Computed values

| Formula | Space group | System | Theory | Remark | Result |
|---|---|---|---|---|---|
| SnGe | P63/mmc | (10-11) surface, 10.9 Å film, hydrogen-capped | r²SCAN+SOC | doubtful: it includes the strain energy of another functional's geometry | surface formation energy with respect to the bulk and H2 molecules 0.418 J m⁻² |
| Cs2TaBr4I2 | I4/mmm | - | r²SCAN-L | doubtful: a missing or small moment may come from starting with too little spin, or none | density of states within about 0.4 eV of the Fermi energy 0.787 states/eV per atom |
| hexagonal NbWMo2Te8 | P-6m2, #187 | Bi_Te (site 1 of 4), 1/32 substitution | rVV10 | doubtful: the cells may differ in a second way, such as a distortion that only some of them made, so their differences needn't come from the stated change | density of states within about 0.4 eV of the Fermi energy 0.419 states/eV per atom |
| La8AuZn2 | C2/m | (110) surface, 10.0 Å film | r²SCAN+D3(BJ) | - | work function 2.8 eV |